Computed values

We ran DFT-PBEsol on hexagonal BaTl2 in P63/mmc, hexagonal and found that its lattice constant a is 5.237 Å, its lattice constant c is 8.319 Å, its density is 9.177 g/cm³, its mean distance to the nearest neighbour is 3.234 Å and its shortest distance between two atoms is 3.114 Å.
We ran DFT-PBEsol on a neutral P monovacancy in cubic In4As3P in P-43m, cubic (32-atom simulation cell) and found that its mean outward shift of the defect site's first shell of neighbours is -0.250 Å and its largest shift of a host atom is 0.250 Å.
We ran PBE+D3(BJ) on the (0 1 0) monoclinic InAlB2Sb4 surface in Cm, monoclinic (10.1 Å thick film) (remark: doubtful: the gap is so narrow that the bands may be crossed or inverted) and found that its calculated band gap is 0.12 eV.
We ran DFT-PBE on a neutral Ti vacancy in NaTiSi2O6 in C2/c (40-atom cell, from the pure elements) and found that its defect formation energy is 3.04 eV.
We ran DFT-PBE on Hf-site Zr (site 2 of 2) in monoclinic Hf3Ti3O in Cm, monoclinic (Zr doping level: 8.33%) and found that its density of states within about 0.4 eV of the Fermi level is 0.870 states/eV per atom.
We ran DFT-PBEsol on tetragonal CsRb3Br2I2 in I4mm, tetragonal and found that its static permittivity is 8.5.
When S-site Sb in trigonal VS2 in P-3m1, trigonal (Sb doping level: 5.56%) is calculated with DFT (LDA), the density of states within about 0.4 eV of the Fermi level is 0.588 states/eV per atom.
We ran WC on the (1 0 0) orthorhombic PtPdSi2 surface in Pmn21, orthorhombic (7.1 Å thick film) and found that its work function is 4.84 eV.
We ran DFT (LDA) on orthorhombic CoNiSi2 in Pmc21, orthorhombic (remark: doubtful: it includes the strain energy of another functional's geometry) and found that its energy of formation is -0.54 eV per atom.
We ran DFT-PBEsol on Ge-site Al (site 2 of 2) in monoclinic Ge3Si7 in Cm, monoclinic (1/9 substitution) (remark: doubtful: it includes the strain energy of another functional's geometry) and found that its substitution energy is 0.73 eV.
When a sheet of Hf2Sn2S3Se5 in Cm (1 layer) is calculated with r2SCAN+D3(BJ), the cleavage energy is 0.31 J/m².
When a neutral vanadium monovacancy in rhombohedral HfNb2VC4 in R3m, rhombohedral (vs. pure elements, 32 atoms/cell) is calculated with r2SCAN+SOC (remark: doubtful: it includes the strain energy of another functional's geometry), the defect formation energy is 5.58 eV.
When the (1 0 1) ε-TiH2 surface in I4/mmm, tetragonal (5.1 Å thick film) is calculated with LDA (VWN) (remark: doubtful: it includes the strain energy of another functional's geometry), the surface energy is 1.78 J/m².
When the (001) surface of OsGa3 in P42/mnm (13.5 Å film) is calculated with SevenNet-l3i5 (machine-learned potential), the surface energy is 0.97 J/m².
We ran PBE+D3 on trigonal MgZn7S8 in P3m1, trigonal and found that its calculated band gap is 2.16 eV.
When tetragonal Li4ZrTiSi2O10 in P4mm, tetragonal is calculated with rigid-ion Morse (force field) (remark: doubtful: it relaxed to a cell whose proportions differ from the given one's by over 8%), the volume is 10.3 Å³ per atom.